{"compound": "CuPd(110) in contact with PbF2(111)", "method": "r2SCAN+rVV10", "spacing [Å]": 2.06}